Q: What does transition-state theory on r2SCAN+rVV10 give for one H2 molecule in amorphous SiO2 network (remark: not checked against measurements; a learned potential made the glass; uncertain by an order of magnitude or more; in some cells one of the path's saddles is unconfirmed, so the barrier may be too low)?
A: The lg P at 25 °C (permeability P in mol/(m·s·Pa), dilute permeant, median over 5 cells) is -18.9.

Q: What does HSE06 give for a F–O defect pair (F_{C}–O_{i}) in 4H-SiC (4H polytype, charge 0, spin 1/2, on the quasi-cubic site of C, about Cs symmetry, nucleus: Si with 4 C at 1.87 to 1.90 Å, 3.06 Å from the atom with the most spin) (remark: probably depends on the cell's size; the isotropic part lacks core polarization)?
A: The weakest principal silicon-29 hyperfine coupling is -22.2 MHz, the intermediate-magnitude principal value of the ²⁹Si hyperfine tensor is -22.7 MHz and the silicon-29 hyperfine interaction along the principal axis of strongest coupling is -28.1 MHz.

Task: estimate the LAK on r2SCAN geometries result for an O atom (bonded to 1 In, 1 Ga and 1 Zn; 3.63 Å from the defect) at interstitial H (charge -1; as a hydroxyl; nearest metals Ga at 2.5 Å, Zn at 2.5 Å, In at 2.7 Å, Zn at 3.0 Å and In at 3.1 Å) in InGaZnO4 in a low-density amorphous state at 5.24 g/cm³ (remark: such values missed their lab check; a learned potential made the glass; it may ionize in a larger cell; metals trap two of the electrons, and in HSE06 such forms are almost never as stable as charge +1; includes a lasting rearrangement of the glass).
Answer: nuclear quadrupole coupling constant C_Q of ¹⁷O 4.30 MHz

Task: estimate the a collision-limit estimate on ωB97M-V//PBE0-D3(BJ) result for the gas-phase reaction AlCl2(NHEt) → AlCl2 + NHEt (remark: not checked against measurements).
Answer: maximum possible log10 k∞ at 200 °C, k∞ in s⁻¹ -27.4, maximum possible log10 k∞ at 300 °C, k∞ in s⁻¹ -19.3 and maximum possible log10 k∞ at 400 °C, k∞ in s⁻¹ -13.6

Task: estimate the scalar-relativistic r2SCAN result for the nickel–gallium neutral-atom pair in isolation (lowest electronic state found, spin-unrestricted).
Answer: S² expectation value at an internuclear distance of 2 Å 0.78

Task: estimate the transition-state theory on r2SCAN+rVV10 result for the reaction [C4H9S]* + GaCl3 → Cl* + [C4H9S]GaCl2* at a full inhibitor layer of butanethiol (bound by BuSH → C4H9S* + ½ H2; 5.9 per nm²) on bare Mo(110) (1.54 nm² cell, gas at 10 Pa) (remark: not checked against measurements; from a constrained structure, not a true saddle; the top may be a constrained point on the way into the layer; with estimated vibrations).
Answer: activation energy of the reaction from the adsorbed state, from the local Arrhenius slope at 250 °C 1.74 eV, base-10 logarithm of the Arrhenius A factor for reaction from the adsorbed precursor state in s⁻¹ at 250 °C 12.1, base-10 logarithm of the unimolecular rate constant from the adsorbed state in s⁻¹ at 250 °C -4.7, log10 kr (reverse reaction, kr in s⁻¹) at 250 °C -10.3 and log10 of the reactive sticking probability at 250 °C -17.7

Q: What does dielectric-dependent range-separated hybrid r2SCAN give for Cl-for-Se substitution in a freestanding 1T-phase SnSe2 monolayer?
A: The favoured charge state q for EF in the middle of the gap is 1 e, the maximum stable charge state is 1 e and the smallest stable q (signed) is 0.00 e.

Q: What does DLPNO-CCSD(T)/CBS//B3LYP-D4 plus ωB97M-V/SMD solvation give for Si-Si bond breaking by H2O with the aid of F⁻(aq) for silicon modeled as a SiH2(SiH3)-SiH3 cluster (3 further explicit waters, etchant at 1 mol/L, direct path with no adduct) (remark: this method missed its lab check; no saddle was found, so a constrained structure stands in for it)?
A: The Gibbs energy of activation Δ‡G at 25 °C for step 1 (silicon–oxygen bond formation, silicon–silicon bond cleavage and hydrogen transfer) referenced to the separated reactants is 120.9 kJ/mol.

Q: What does PBEsol give for Cr migration by the interstitial mechanism in HfZrO4 (space group Pc) (an ordered alloy, path: the lowest for long-range travel along one line, charge 0) (remark: a change of spin could lower the barrier; a rival form or path lies close; the supercell may bias an open shell's anisotropy; not checked against measurements)?
A: The ∂Em/∂ε_biax in the (001) plane, tensile strain positive is -142 meV/% and the slope of the hopping barrier versus tensile strain for uniaxial loading along [100] is -68 meV/%.

Q: What does r2SCAN+rVV10 give for polar orthorhombic Hf0.5Zr0.5O2 with Ce substituting for 3.12% of the cations (stress-free, one quasi-random Zr16Hf15CeO64 cell, uniform polarization reversal with oxygen crossing the cation planes, through Pbcm)?
A: The mean anion displacement between the two polarization states, relative to the cations is 0.701 Å and the path-averaged effective charge of an anion is -2.04 e.

Q: What does r2SCAN ΔSCF on r2SCAN+rVV10 geometries give for a Cl atom (bonded to Ta; one of 2 alike) of intact adsorbed TaCl5 on Ru(0001)-(2×2) with 0.25 ML of O in hcp sites (coverage 0.99 per nm²) (remark: its lab check passed, but had no case like this)?
A: The Cl 2p3/2 XPS peak position on a Fermi-referenced binding-energy scale calibrated with one measured line is 197.90 eV.

Task: estimate the one-shot HSE06 on r2SCAN+rVV10 orbitals and geometries result for a free-standing (100) film of 6 cation layers cut from antipolar orthorhombic (Pbca) ZrO2 (indexed on a 10.1 × 5.3 × 5.1 Å cell, with 2 H2O taken up on each face per 27 Å² cell) (remark: not checked against measurements).
Answer: formation energy relative to monoclinic P21/c bulk and gas-phase H2O at 0 K 45.1 meV per cation and bulk energy of the parent phase with respect to monoclinic P21/c bulk 54.5 meV per cation

Task: estimate the LDA result for Pca2₁ HfO2 with 3.12% Sr on cation sites, compensated by vacancies on 1.56% of O sites ((001) film at -3% biaxial strain, one quasi-random Hf31SrO63 cell, single domain, axis 1 the long one and 3 along the polarization as counted from fluorite) (remark: not checked against measurements; functionals disagree widely).
Answer: e33 -0.77 C/m2

Task: estimate the r2SCAN result for wurtzite AlN with 8.33% Y on the cation sublattice ((0001) film at +1% biaxial strain, one quasi-random Al44Y4N48 cell, single domain) (remark: the same calculation in r2SCAN+rVV10 missed its lab check).
Answer: out-of-plane d33,f of a substrate-clamped film 6.03 pm/V

Q: What does r2SCAN give for hexagonal TaN (space group P-6m2, #187) (WC-type structure, in biaxial tension in (0001), equal strains in the plane, free along its normal) (remark: past the first instability in r2SCAN)?
A: The in-plane normal stress in the [2-1-10] direction at the highest stress (tensile positive, compressive negative) is 69.5 GPa, the in-plane normal stress σ ⊥ [2-1-10] at σ_max (+ for tension) is 69.5 GPa, the minimum Ta–N distance at maximum stress among atoms that are neighbors in the unstrained crystal is 2.49 Å and the largest separation of initially neighbouring tantalum and nitrogen atoms at the highest stress reached is 2.49 Å.

Task: estimate the r2SCAN+rVV10//rev-vdW-DF2 result for the elementary step CF3C(O)O* + * → CF3CO* + O* on Ir(211) (remark: the same calculation in rev-vdW-DF2 missed its lab check).
Answer: activation energy from the adsorbed reactant 1.21 eV